Calculated properties

According to SevenNet-0+D3(BJ) (machine-learned potential), ordered Mg0.5Cd0.5GeO2 (Pmm2, orthorhombic) (remark: doubtful: it relaxed to a cell whose proportions differ from the given one's by over 8%) has a formation energy of -1.42 eV/atom.
According to optB88-vdW, TlNiGaF6 (P312, trigonal) has a formation energy of -2.41 eV/atom.
At the LDA level, CsNa2As (R3m, rhombohedral) (remark: doubtful: it includes the strain energy of another functional's geometry) shows a formation energy of -0.37 eV/atom.
According to PET-OMat-S+D3(BJ) (machine-learned potential), GaS2 (P-1) (remark: doubtful: it relaxed to a cell whose proportions differ from the given one's by over 8%) has a formation energy of -0.56 eV/atom.